Simulation summary

| formula | functional | remark | Sharvin-corrected specific resistance [fΩ m²] | average probability of electron reflection [%] | ballistic Landauer conductance per unit area [×10¹⁵ S/m²] |
|---|---|---|---|---|---|
| Σ65 (740)[001] symmetric tilt grain boundary in fcc Al | PBEsol + Landauer transport | the same calculation in r2SCAN missed its lab check | 0.363 | 35.0 | 0.9650 |